Simulation summary

HfTi3Ta4Ge4 [I4mm]; PET-OMAD-S (machine-learned potential); highest zone-centre vibration of the computed cell: 259.0 cm⁻¹; energy of mixing from HfTaGe and TiTaGe in the P4/nmm structure: 7.946 meV/atom
PbTiO3 [Imma]; r2SCAN; highest zone-centre vibration of the computed cell: 800.2 cm⁻¹
Mo3O12W [P4, tetragonal]; r2SCAN; highest zone-centre vibration of the computed cell: 1046 cm⁻¹
CdGaPSe [R3m, rhombohedral]; PET-OMAD-S (machine-learned potential); highest zone-centre vibration of the computed cell: 336.0 cm⁻¹
AuS2Y [P2/m, monoclinic]; r2SCAN; highest zone-centre vibration of the computed cell: 337.8 cm⁻¹
BrIn [Cmcm, orthorhombic]; rev-vdW-DF2; highest zone-centre vibration of the computed cell: 92.54 cm⁻¹
PSbSe2Te [Cm, monoclinic]; r2SCAN+D3(BJ); highest zone-centre vibration of the computed cell: 349.2 cm⁻¹
Fe2OSe3Zn2 [C222, orthorhombic]; r2SCAN; highest zone-centre vibration of the computed cell: 374.4 cm⁻¹; largest spin moment on one atom: 3.281 μB